Simulation summary

the transition state of the gas-phase ligand exchange Co(Me-amd)2 + Al(CH3)3 → Co(Me-amd)(CH3) + Al(Me-amd)(CH3)2, quartet path, step 1 of 2; Me-amd: N,N'-dimethylacetamidinate
functional: ωB97X-D3(BJ)
Al-N distance (bond that the reaction forms): 1.98 Å
Al-N Mayer bond order (bond that the reaction forms): 0.53

gas-phase reaction Al(N(CH$_{3}$)$_{2}$)3 + PH$_{3}$ → Al(N(CH$_{3}$)$_{2}$)2(PH$_{2}$) + HN(CH$_{3}$)$_{2}$
functional: ωB97X-D3(BJ)
Al-N distance (reacting bond in the first reactant): 1.78 Å
Al-N Mayer bond order (reacting bond in the first reactant): 1.11
Hirshfeld charge on the Al in the first reactant: 0.58 e
H-P distance (reacting bond in the second reactant): 1.42 Å
H-P Mayer bond order (reacting bond in the second reactant): 0.98